## Rb2NaTlF6 (space group Fm-3m), thallium-site tin, sublattice concentration 1/4
HSE06 results
remark: doubtful: it includes the strain energy of another functional's geometry
energy of substitution: -1.60 eV

## RbSe (space group P31m)
r2SCAN results
cell parameter a: 9.346 Å
lattice parameter c: 6.251 Å